Simulation summary

1. monoclinic Cs3HSe2O8 in C2/m, K_Cs (9-fold site), 1 in 6: PBEsol+D3(BJ) (remark: doubtful: it includes the strain energy of another functional's geometry) substitution energy 0.49 eV
2. rhombohedral CrZrCN in R3m, (11-20)-oriented surface, 4.7 Å film: DFT-LDA (remark: not the ground state) net moment 0.19 μB per atom